## cassiterite (tin dioxide), -1.2% biaxial strain in the (110) plane
LAK results
strain energy per atom: 6.761 meV per atom
average in-plane stress (tensile positive): -6.997 GPa

## Mo₃ReS₈ [Pm], +1.6% biaxial strain in the (001) plane
PBE+D3(BJ) results
cell volume per atom: 17.5 Å³ per atom

## Cd2Sn4S3Se3 [P2/m], +1% biaxial strain in the (100) plane
GGA-PBEsol results
first-shell Se bond distance (max.): 2.988 Å
εzz (z normal to the (100) plane): -1.049 %

## Nb2WVO8 [Cmm2], -4.5% biaxial strain in the (001) plane, other dimensions held
GGA-PBEsol results
magnetic moment per atom: 0.17 μ_B/atom